Computed values

ScMnFe2C in P4/mmm
functional: r2SCAN
net moment: 1.46 μB/atom

Hf3IrAl3Ge2 in #189
functional: r2SCAN
interband ε2 (0.5 eV): 45
interband ε2 (0.75 eV): 39
interband ε2 (1 eV): 23
interband ε2 (1.25 eV): 16
interband ε2 (1.5 eV): 20
interband ε2 (2 eV): 26

ScRhGaAl4 in #123
functional: r2SCAN
bulk modulus: 109 GPa

Sr10Mg4FeMo5O30 in #2
functional: r2SCAN+U
electron mass (at 5° from [110]): 1.2 m_e
electron mass (at 10° from [1−10]): 2.5 m_e
electron mass (at 8° from the normal to the ab plane): 4.8 m_e

HfPd2Pt in #63
functional: r2SCAN
interband ε2 (3 eV): 22
interband ε2 (5 eV): 10

Ba4AgGaS6 in P21/c
functional: r2SCAN+rVV10 shifted to the HSE06 gap
onset of direct absorption at 1 per μm: 3.09 eV
computed onset above band gap: 0.21 eV
onset of direct absorption at 10 per μm: 3.80 eV
direct absorption at 589 nm: 0.00 per μm
efficiency of an ideal solar cell 0.5 μm thick by direct absorption: 3.3 %

Ta8Sn in I4/mmm
functional: r2SCAN
volume: 18.4 Å³/atom

Cs3B6H12S4Br in #186
functional: r2SCAN
field gradient Vzz (Cs): 3.28 ×10²¹ V/m²
field gradient's asymmetry (Cs): 0.77
quadrupole coupling size (Cs): 0.272 MHz
highest NQR line (Cs): 0.055 MHz
field gradient Vzz (Br): -0.46 ×10²¹ V/m²
field gradient's asymmetry (Br): 0.00

C15H14O5S in #2
functional: r2SCAN + SOC
valence spin splitting: 0.00 meV
valence spin splitting coefficient α: 0.00 eV Å
conduction spin splitting: 0.00 meV
conduction spin splitting coefficient α: 0.00 eV Å

FrRb2Sb in #225, Sb-121 Mossbauer data
functional: r2SCAN+rVV10
isomer shift against InSb (Sb): 0.92 mm/s
quadrupole coupling (Sb): 0.00 mm/s

Mg3Rh2PdIn3 in P-62m
functional: r2SCAN
nearest neighbours (Mg–Pd): 2.66 Å
nearest neighbours (Mg–Rh): 2.76 Å
nearest neighbours (Rh–In): 2.85 Å

CaSc3In4 in #166
functional: r2SCAN
mean Bader basin volume (Ca): 13.9 Å³
mean Bader basin volume (Sc): 14.0 Å³
mean Bader basin volume (In): 33.3 Å³

Cs2NpI4Cl2 in C2/m
functional: r2SCAN+U
electrons per atom (filled shells, Cs 5p): 6.0
band centre from the valence band top (filled shells, Cs 5p): -7.24 eV
electrons per atom (filled shells, Np 6d): 2.3
electrons per atom (filled shells, Np 5f): 3.9
band centre from the valence band top (filled shells, Np 5f): -1.30 eV
electrons per atom (filled shells, I 5p): 5.4

Fr2OsF6 in P-3m1
functional: r2SCAN shifted to the HSE06 gap
computed onset above band gap: 1.53 eV
onset of direct absorption at 10 per μm: 6.91 eV
direct absorption at 589 nm: 0.00 per μm
efficiency of an ideal solar cell 0.5 μm thick by direct absorption: 1.1 %

V4O5F7 in #1
functional: r2SCAN+U shifted to the HSE06 gap
refractive index at long wavelengths: 1.89
electronic permittivity: 3.56
refractive index at 589 nm: 1.94
birefringence at long wavelengths: 0.088
birefringence at 589 nm: 0.090
Abbe number: 20

MgCuAu14 in #123
functional: r2SCAN
energy of formation: -0.10 eV/atom